DFT results

Al7Co2Fe2 (C2/m, #12), (010) surface plane, 11.1 Å thick film by HSE06 → density of states within about 0.2 eV of the Fermi level 0.202 states/eV per atom, spin polarisation near the Fermi level 8.42 %, largest spin moment on one atom 2.662 μB
CrMoW (P3m1, #156), (11-20) surface plane, 6.5 Å thick film by HSE06 (remark: doubtful) → density of states within about 0.2 eV of the Fermi level 0.638 states/eV per atom
CuZr2Hf (P4/mmm, #123), (110) surface plane, 8.9 Å thick film by r2SCAN+D3(BJ)-ATM+SOC → density of states within about 0.2 eV of the Fermi level 1.188 states/eV per atom
ordered La2AsTe0.5S0.5 (Imma, #74), (110) surface plane, 9.2 Å thick film by r²SCAN (remark: doubtful) → density of states within about 0.2 eV of the Fermi level 0.356 states/eV per atom
Al6Ni (R-3, #148), (10-10) surface plane, 10.5 Å thick film by r2SCAN+rVV10 → density of states within about 0.2 eV of the Fermi level 0.370 states/eV per atom
BaPtGa (P213), (001) surface, 13.6 Å film by HISS → density of states within about 0.2 eV of the Fermi level 0.459 states/eV per atom
AuPtW (P4/nmm, #129), (100) surface plane, 4.2 Å thick film by HSEsol (remark: doubtful) → density of states within about 0.2 eV of the Fermi level 0.400 states/eV per atom
CoIrTi6 (I4/mmm, #139), (100) surface plane, 4.3 Å thick film by PBEsol → density of states within about 0.2 eV of the Fermi level 1.269 states/eV per atom, largest spin moment on one atom 0.000 μB